Simulation summary

Compound, Symmetry, Theory, Computed VBM–CBM gap [eV], observed
Au3Y3Sb4, "I-43d, No. 220", HSE06, 0.97, -
Bi2Ti2O7, P32, r2SCANh, 3.76, Bi2Ti2O7 (Fd-3m): band gap 2.9 eV (powder)